Simulation summary

Crystal	Symmetry	System	Functional	Remark	Specific surface energy [J/m^2]
LaCu3Ge2(10-10) slab	P6_3/mmc	t_film = 3.5 Å	HSE06	doubtful: it includes the strain energy of another functional's geometry	1.1
Pd3Sn(100) slab	I4/mmm	t_film = 4.1 Å	r2SCAN+SOC	doubtful: it includes the strain energy of another functional's geometry	1.4
Sc6PtSe2	P-62m	(10-10) surface, 6.5 Å film	r2SCAN+SOC	doubtful: it includes the strain energy of another functional's geometry	0.7
Zr8N2O	C2/m	(010) surface, 7.6 Å film	r2SCAN+rVV10	-	2.4
BeZn3Se4(100) slab	I-42m	t_film = 5.5 Å	PET-OMat-S+D3(BJ) (machine-learned potential)	-	1.2
BaPt2Al2(100) slab	P4/nmm	t_film = 4.4 Å	r2SCAN	-	0.8
Mg4PdAl(100) slab	I422	t_film = 16.8 Å	r2SCAN	-	1.0
Pd5CuIn4(110) slab	P4/mmm	t_film = 4.5 Å	PET-MAD-S 1.6 (machine-learned potential)	-	1.0
LaIrIn2(001) slab	Cmcm	t_film = 16.3 Å	PBEsol	-	1.2
In2Al2N3P(11-20) slab	P3m1	t_film = 6.8 Å	SevenNet-l3i5 (machine-learned potential)	-	0.5
TiNi2Al5(100) slab	I4/mmm	t_film = 5.9 Å	r2SCAN+rVV10	-	2.1
Y2NiF8(110) slab	C2/m	t_film = 11.0 Å	PET-OMat-S (machine-learned potential)	-	1.0